Computed values

Task: estimate the r²SCAN result for B2CN in P-4m2.
Answer: density 3.15 g/cm³, energy above competing phases 325 meV/atom, cohesive energy 6.60 eV/atom and states at Fermi level 0.14 per eV per atom

Task: estimate the r²SCAN result for Li7Ba3Au2 in P-3m1.
Answer: density 3.98 g/cm³, energy above competing phases 19 meV/atom, cohesive energy 2.26 eV/atom and states at Fermi level 0.70 per eV per atom